| Compound | Space group | Case | Functional | Remark | Result |
|---|---|---|---|---|---|
| a-In2O3 | - | O atom (bonded to 4 In; 3.38 Å from the defect) at interstitial H (charge -1; as a hydroxyl; nearest metals In at 2.5 Å, In at 2.6 Å, In at 2.8 Å, In at 2.8 Å and In at 3.0 Å) | r2SCAN meta-GGA | not checked against measurements; a learned potential made the glass; it may ionize in a larger cell; metals trap two of the electrons, and in HSE06 such forms are almost never as stable as charge +1; includes a lasting rearrangement of the glass; without the cell's charged background, about 0.2 eV higher per unit of positive charge; with the core hole its sign may differ | O 1s binding energy shift without final-state effects, relative to the O average in the defect-free film 0.08 eV; initial-state oxygen 1s core-electron binding energy minus that of the same atom without the defect 0.04 eV |
| defective CaTiO3 in the perovskite structure with 1 O vacancy and 2 Ti-site Er per 8 f.u. | - | lowest arrangement found, stress-free, space group P1, pseudocubic axes a ≤ b ≤ c | r2SCAN+rVV10 | not checked against measurements | a 3.857 Å; lattice parameter b 3.867 Å; c lattice parameter 3.992 Å; V per formula unit 59.53 Å3; ⟨B–X–B⟩ angle (B = octahedral cation, X = bridging anion) 148.1 degrees; largest deviation of α, β or γ from 90° 0.5 degrees |
| hydroxyl-covered (0001) facet of hexagonal-phase La2O3 (10.0 OH/nm²) | - | band of the umbrella of CH3 bonded to Si (3 modes per cell) at the reacting site after the step O-H* + SiMe3(NMe2) → O-SiMe3* + HNMe2, 1.2 nm² cell | r2SCAN+rVV10 | such values missed their lab check in r2SCAN+rVV10; one of several forms of this termination; the product may have lower forms | harmonic wave number of the lowest-energy mode in the band 1253 cm-1; harmonic vibrational frequency of the band's highest mode 1264 cm-1; harmonic vibrational frequency for an electric field normal to the surface 1263 cm-1; harmonic frequency for in-plane polarization 1254 cm-1 |
| SiC | P6_3mc | Nb_Si at the C-core 90° Shockley partial in the basal plane, 4H polytype, Burgers vector 1/3⟨1-100⟩, line along ⟨11-20⟩, glide plane (0001), core structure: glide set, with the single-period reconstruction, one defect per 12.3 Å of line | HSE06 on r2SCAN geometries | not checked against measurements | most stable charge state at the dislocation core with the Fermi level at mid-gap 0.00 e; thermodynamically stable defect charge state in bulk, midgap Fermi level 1 e; Fermi level above the bulk VBM at which the defect at the core changes between charge states +1 and 0 1.55 eV; Fermi level above the bulk VBM at which the defect at the core changes between charge states 0 and -1 1.61 eV; charge transition level ε(+1/0) in the bulk, relative to the VBM 2.09 eV; charge transition level ε(0/-1) in the bulk, relative to the VBM 2.82 eV |
| orthorhombic Ta3N5 | - | interstitial Fe | HSE06 hybrid DFT | a lower state may be missing; a further charge may be stable; this method missed its lab check | lowest charge state that is stable 0.00 e |
| Pt self-adatom on Pt(111) in the presence of 0.25 ML N | - | - | r2SCAN+rVV10 | the program warned about an electronic state; the added element's arrangement is assumed | d_min(adatom–N) at the saddle point of the lowest-energy hopping path 1.85 Å; height above the topmost atom of the clean surface at the saddle point of the lowest-barrier hop 1.44 Å; Bader charge at the transition state of the lowest-barrier hop 0.26 e; Hirshfeld spin moment (absolute value) of the diffusing adatom at the top of the lowest hopping barrier 0.00 Bohr magnetons |
| Zn in place of one Cu atom 5.4 Å below the Cu(100) surface | - | - | BEEF-vdW on rescaled rev-vdW-DF2 geometries | the same calculation in rev-vdW-DF2 missed its lab check on pure metals | substitution energy of Zn for Cu relative to bulk Zn and bulk Cu -0.24 eV |
| wurtzite ZnO | P6_3mc | Cu–Li defect pair (Cu_{Zn}–Li_{Zn}), charge 0, spin 1, about Cs symmetry | r2SCAN on HSE06 geometries | - | summed spin population Σρ(Cu) 0.90 electrons; summed spin population Σρ(Li) 0.00 electrons; summed spin population Σρ(O) 1.00 electrons; summed spin population Σρ(Zn) 0.09 electrons |